First-principles data

At the r²SCAN level, La₃AuC (lanthanum gold carbide) (space group P2₁/m) shows a band centre from the Fermi level (filled shells, C 2p) of -1.77 eV.
According to r²SCAN, BiC₂SbSc₄ (space group P-6m2) has a band centre from the Fermi level (filled shells, Bi 6p) of -3.21 eV, an electrons per atom (filled shells, Sb 5s) of 1.7, a band centre from the Fermi level (filled shells, Sb 5s) of -9.70 eV, an electrons per atom (filled shells, Sb 5p) of 3.6 and a band centre from the Fermi level (filled shells, Sb 5p) of -3.15 eV.
According to r2SCAN+rVV10, AsEu₂Na₃Sb₂Sr (space group Amm2) has a band centre from the Fermi level (filled shells, Sb 5p) of -2.30 eV, an electrons per atom (filled shells, As 4s) of 1.7, a band centre from the Fermi level (filled shells, As 4s) of -10.49 eV, an electrons per atom (filled shells, As 4p) of 4.5 and a band centre from the Fermi level (filled shells, As 4p) of -2.36 eV.
According to r2SCAN+U+rVV10, TlAgMn2Br8 (space group P-3) has a band centre from the Fermi level (filled shells, Mn 3d) of -3.31 eV, an electrons per atom (filled shells, Br 4p) of 5.4 and a band centre from the Fermi level (filled shells, Br 4p) of -1.97 eV.